{"compound": "amorphous SiO₂ with an OH coverage of 4.1 nm⁻²", "system": "etch step (*O)2Si(OH)2 + HF(g) + NH3(g) → (*O)2SiF(OH) + H2O(g) + NH3(g) (HF replacing OH, with NH3 as the proton's relay), at one SiO₄ unit with initial-state Si–O distances of 1.60, 1.63, 1.64 and 1.64 Å, lateral cell area 1.45 nm²", "method": "r2SCAN+rVV10", "remark": "this method missed its lab check on barriers; one patch of a glass that a learned potential made; one site of one small amorphous model; the surface is metastable, as it has a lower form", "ΔE‡ relative to the adsorbed state [eV]": 0.69, "transition-state energy vs. reactants at infinite separation [eV]": -1.14, "E_a,reverse relative to an intermediate [eV]": 0.13, "effective barrier including desorption, defined as the largest rise from any state to a later state [eV]": 1.58}
{"compound": "β-Si₃N₄(0001) functionalized with 6.0 NH₂ and 6.0 NH per square nanometer", "system": "reaction N-H* + AlH3(NEtMe2) → N-AlH2(NEtMe2)* + H2 (first ligand exchange), simulation box cross-sectional area: 1.50 nm2", "method": "r2SCAN+rVV10", "remark": "this method missed its lab check on barriers", "transition-state energy above the adsorbed reactants [eV]": 1.08, "relative energy of the TS (separated reactants = 0) [eV]": 0.23, "reverse energy barrier from the product state before desorption [eV]": 1.11}
{"compound": "GaN(0001) with F:Ga(top) = 3:4", "system": "ligand transfer F* + SiHCl(CH3)2 → Cl* + SiHF(CH3)2, which hands Cl to a top Ga atom (originally bonded to 3 N and 3 F), periodic surface cell, 1.40 nm² in area", "method": "RPBE//r2SCAN+rVV10", "remark": "r2SCAN+rVV10 missed its lab check on barriers; a barrierless path may exist; a higher saddle may lie on the way; the polar slab has an unscreened field", "ΔE‡ relative to the adsorbed state [eV]": 0.90, "transition-state energy vs. reactants at infinite separation [eV]": 0.70, "transition-state energy relative to the adsorbed products [eV]": 1.10}
{"compound": "clean θ-phase TaN(0001) surface with tantalum termination", "system": "etch step HF(g) → F (on 3 Ta) + H (on 3 Ta) (HF breaking its H-F bond), periodic surface cell, 0.89 nm² in area", "method": "r2SCAN+rVV10", "remark": "not checked against measurements; no saddle was found; the surface is metastable, as it has a lower form", "energy barrier from the start of the reaction path [eV]": 0.00}
{"compound": "amorphous LaAlO₃ network", "system": "reaction Al-O + CH3OH → Al-OCH3 + H-O of one molecule with one Al-O bond, attack on Al in one AlO4 unit, breaking a representative 1.75 Å bond to O with 2 Al and 2 La neighbors at 85°, 121° and 126° to that bond", "method": "rev-vdW-DF2 on r2SCAN+rVV10 geometries", "remark": "barely checked against measurements; a learned potential made the glass; other bonds change too; probably about 0.2 eV too low, to judge by coupled cluster on molecules; the search is unsure in glasses with a metal; includes the molecule's move from another atom, where it may react more easily; the attacked bond doesn't fully break; a higher saddle may lie on the way", "barrier to reaction from the molecule's energetically most favourable state beside the bond [eV]": 0.67}
{"compound": "(2×1) Si(100) with Br on every dimer atom, one each", "system": "etch step (*Si)2SiBr2 + Br2(g) → (*Si)SiBr3 + *SiBr (Br2 breaking the Si-Si back bond; once the site has reacted with 1 Br2), periodic surface cell, 1.18 nm² in area", "method": "HSE06-D3(BJ)//r2SCAN+rVV10", "remark": "r2SCAN+rVV10 missed its lab check on barriers; a higher saddle may lie on the way; a lower path may exist; includes the strain of a crowded layer; one ligand starts as a bridge to another atom; other bonds change too; the saddle covers only a later part of the step", "ΔE‡ relative to the adsorbed state [eV]": 1.36, "transition-state energy vs. reactants at infinite separation [eV]": 1.00, "overall energy barrier (largest energy rise from any state to any later state) [eV]": 1.36}
{"compound": "sixfold-coordinated site on the α-AlF₃ (011̄2) surface", "system": "ligand transfer F* + Si(CH3)3(NMe2) → NMe2* + SiF(CH3)3, which hands NMe2 to a top Al atom (originally bonded to 6 F), periodic surface cell, 1.92 nm² in area", "method": "HSE06-D3(BJ)//r2SCAN+rVV10", "remark": "r2SCAN+rVV10 missed its lab check on barriers; a higher saddle may lie on the way; the barrier may be largely the molecule's release from another site", "ΔE‡ relative to the adsorbed state [eV]": 1.07, "transition-state energy vs. reactants at infinite separation [eV]": -0.27, "transition-state energy relative to the adsorbed products [eV]": 0.99, "effective barrier including desorption, defined as the largest rise from any state to a later state [eV]": 1.62}
{"compound": "α-Al₂O₃(0001), hydroxylated, 15.3 bridging OH groups/nm²", "system": "reaction O-AlMe2* + N2O → O-AlMe(OMe)* + N2 (oxidant's insertion; following O-H* + AlMe3 → O-AlMe2* + CH4; the grafted Al is bonded to one O and one OH of the surface), slab model with a 1.37 nm² lateral cell", "method": "RPBE//r2SCAN+rVV10", "remark": "not checked against measurements", "transition-state energy relative to the adsorbed state [eV]": 1.73, "saddle-point energy relative to the separated reactants [eV]": 1.78, "energy barrier of the reverse surface reaction, from adsorbed products [eV]": 4.46, "energetic span of the reaction path, desorption included (largest rise from any state to a later one) [eV]": 1.78}
{"compound": "Ge(001)-(2×1), bare except at the reaction site", "system": "reaction SbH* → Sb* + H* (decomposition of an adsorbed fragment; the group's H moves to a surface Ge atom that is three or more bonds from its site) bridging neighbouring atoms of two dimers in one row (Ge and Ge), slab model with a 2.56 nm² lateral cell", "method": "r2SCAN+rVV10", "remark": "this method missed its lab check on barriers", "activation barrier [eV]": 1.25, "reverse barrier [eV]": 1.65}
{"compound": "bare Pt(111)", "system": "reaction Et* → CH2=CH2* + H* (ligand's decomposition on a metal; following C2H6 → Et* + H), 1.07 nm² cell", "method": "r2SCAN+rVV10", "remark": "its electronic state is in doubt", "activation barrier [eV]": 0.64, "reverse barrier [eV]": 0.97}
{"compound": "otherwise H-covered 3C-SiC(001)-2×1", "system": "reaction CH3* + H* → CH2* + H2(g) (elimination from an adsorbed fragment; the group's H leaves with the other site's H) at the two atoms of one dimer (Si-CH3 and Si-H), slab model with a 1.52 nm² lateral cell", "method": "rev-vdW-DF2//r2SCAN+rVV10", "remark": "not checked against measurements; a spin crossing wasn't calculated", "activation barrier [eV]": 3.31, "energy barrier of the reverse surface reaction, from adsorbed products [eV]": 0.02}
{"compound": "Ge(001)-2x1:H", "system": "reaction Si2H6(g) + H* → Si2H5* + H2(g) (exchange with a surface group; the molecule's Si atom gives one of its own H atoms to the leaving group, and takes the surface's) at a surface Sn atom next to Ge, slab model with a 2.56 nm² lateral cell", "method": "HSE06-D3(BJ)//r2SCAN+rVV10", "remark": "not checked against measurements", "transition-state energy relative to the adsorbed state [eV]": 2.24, "saddle-point energy relative to the separated reactants [eV]": 1.70, "energy barrier of the reverse surface reaction, from adsorbed products [eV]": 2.49, "energetic span of the reaction path, desorption included (largest rise from any state to a later one) [eV]": 2.24}
{"compound": "AlN(10-10), with one NH2 on each top Al and one H on each top N", "system": "reaction N-H* + Ti(OiPr)4 → N-Ti(OiPr)3* + iPrOH (first ligand exchange), 0.93 nm² cell", "method": "rev-vdW-DF2//r2SCAN+rVV10", "remark": "r2SCAN+rVV10 missed its lab check on barriers; crowded by its periodic images", "transition-state energy above the adsorbed reactants [eV]": 0.77, "relative energy of the TS (separated reactants = 0) [eV]": -0.29, "reverse energy barrier from the product state before desorption [eV]": 0.09}
{"compound": "InF3(01-12)", "system": "ligand transfer F* + HI → I* + HF, which hands I to a top In atom (originally bonded to 6 F), 1.17 nm² cell", "method": "r2SCAN+rVV10", "remark": "this method missed its lab check on barriers", "ΔE‡ relative to the adsorbed state [eV]": 0.21, "transition-state energy vs. reactants at infinite separation [eV]": -0.24, "transition-state energy relative to the adsorbed products [eV]": 0.91}
{"compound": "InN (0001̄) face covered with adsorbed hydrogen", "system": "reaction Mg(C5H5)2(g) + H* → MgC5H5* + C5H6(g) (exchange with a surface group; the molecule's C atom bonds to the surface group's H atom, and the rest of the molecule stays on the surface) at a surface N atom, 3/4 ML H, 1.30 nm² supercell", "method": "rev-vdW-DF2//r2SCAN+rVV10", "remark": "not checked against measurements; a lower path may exist; the saddle may be that of another motion", "transition-state energy relative to the adsorbed state [eV]": 1.27, "saddle-point energy relative to the separated reactants [eV]": 0.33, "energy barrier of the reverse surface reaction, from adsorbed products [eV]": 0.11, "energetic span of the reaction path, desorption included (largest rise from any state to a later one) [eV]": 1.27}
{"compound": "bare GaAs(110)", "system": "reaction AlMe3 → AlMe2* + Me* (dissociative adsorption), 1.35 nm² cell", "method": "r2SCAN+rVV10", "remark": "this method missed its lab check on barriers", "transition-state energy relative to the adsorbed state [eV]": 0.25, "saddle-point energy relative to the separated reactants [eV]": -0.98, "reverse barrier [eV]": 0.33}
{"compound": "hydroxylated monoclinic HfO₂(1̄11) surface bearing 2.3 terminal OH and 2.3 bridging OH per nm²", "system": "reaction O-H* + ZnCl2 → O-ZnCl* + HCl (first ligand exchange), simulation box cross-sectional area: 1.31 nm2", "method": "HSE06-D3(BJ)//r2SCAN+rVV10", "remark": "r2SCAN+rVV10 missed its lab check on barriers", "transition-state energy above the adsorbed reactants [eV]": 2.38, "relative energy of the TS (separated reactants = 0) [eV]": -0.29, "reverse energy barrier from the product state before desorption [eV]": 0.06}
{"compound": "LaF3(0001)", "system": "ligand transfer F* + TaCl5 → Cl* + TaFCl4, which hands Cl to a top La atom (originally bonded to 9 F), 1.33 nm² cell", "method": "r2SCAN+rVV10", "remark": "this method missed its lab check on barriers; a higher saddle may lie on the way; a lower path may exist; other bonds change too; the saddle may be that of another motion", "ΔE‡ relative to the adsorbed state [eV]": 0.72, "transition-state energy vs. reactants at infinite separation [eV]": -1.18, "transition-state energy relative to the adsorbed products [eV]": 1.28, "effective barrier including desorption, defined as the largest rise from any state to a later state [eV]": 1.99}
{"compound": "Ta(110) clean surface", "system": "reaction Ti(NMe2)4 → Ti(NMe2)3* + NMe2* (dissociative adsorption), slab model with a 1.23 nm² lateral cell", "method": "RPBE//r2SCAN+rVV10", "remark": "r2SCAN+rVV10 missed its lab check on barriers; its electronic state is in doubt", "transition-state energy relative to the adsorbed state [eV]": 0.46, "saddle-point energy relative to the separated reactants [eV]": 0.50, "reverse barrier [eV]": 0.11, "overall activation energy, largest rise from any state to a later one [eV]": 0.50}
{"compound": "Co(0001) clean surface", "system": "reaction OMe* → H2C=O* + H* (ligand's decomposition on a metal; following MeOH → OMe* + H), slab model with a 0.84 nm² lateral cell", "method": "RPBE//r2SCAN+rVV10", "activation barrier [eV]": 1.07, "reverse barrier [eV]": 0.35}
{"compound": "fluorinated wurtzite ZnO(0001), with 5.6 bridging F per nm²", "system": "etch step *ZnF2 + HCl(g) → *ZnF2-Cl + H (on 1 F), where Cl is shared with Zn (HCl splitting its H-Cl bond), 1.08 nm² cell", "method": "r2SCAN+rVV10", "remark": "not checked against measurements; no saddle was found; the polar slab has an unscreened field", "activation energy E_a referenced to the path's starting point [eV]": 0.00}
{"compound": "bare Mo(110)", "system": "reaction Cu(acac)2 → Cu(acac)* + acac* (dissociative adsorption), 1.12 nm² cell", "method": "r2SCAN+rVV10", "remark": "this method missed its lab check on barriers; a higher saddle may lie on the way; a lower path may exist; crowded by its periodic images; the saddle covers only a later part of the step; the saddle may be that of another motion", "transition-state energy relative to the adsorbed state [eV]": 0.38, "overall activation energy, largest rise from any state to a later one [eV]": 0.38}
{"compound": "bare zinc-blende ZnS(110)", "system": "etch step CH3Cl(g) → CH3 (on 1 S) + Cl (on 1 Zn) (CH3Cl breaking its C-Cl bond), 1.22 nm² cell", "method": "rev-vdW-DF2//r2SCAN+rVV10", "remark": "not checked against measurements", "ΔE‡ relative to the adsorbed state [eV]": 0.94, "transition-state energy vs. reactants at infinite separation [eV]": 0.45, "reverse barrier [eV]": 0.96, "overall energy barrier (largest energy rise from any state to any later state) [eV]": 0.94}